Calculations on the third transition state in the aqueous cleavage of the Si-O bond of Si(OH)F2-OSi(OH)3 (a cluster model of SiO2) by HF with HCl (3 further explicit waters, etchant at 1 mol/L, its parts already together, associative path; at this point: Si-O breaks) with B3LYP-D4/C-PCM yield a Si-O distance (bond to the leaving group) of 2.177 Å and a magnitude of the imaginary frequency of 121 cm-1.
With B3LYP-D4/C-PCM, we obtain for the second intermediate in the aqueous cleavage of the Si-O bond of Si(OH)3-OB(OH)2 (a cluster model of borosilicate glass) by HF2⁻ with NH4⁺ (3 further explicit waters, etchant at 1 mol/L, its parts already together, associative path; at this point: adduct) a Si-O distance (bond to the leaving group) of 1.983 Å, a Si-F distance (new bond) of 1.677 Å and an angle between the new bond and the bond to the leaving group of 179 degrees.
Calculations on an intermediate of the gas-phase ligand exchange Pt(acac)2 + SiCl4 → Pt(acac)Cl + SiCl3OC(CH3)(CHC(CH3)(O)) (singlet, with both the old and the new bonds; acac: acetylacetonate) with ωB97X-D3(BJ) yield a Si-O distance (bond that the reaction forms) of 1.78 Å and a Si-O Mayer bond order (bond that the reaction forms) of 1.30.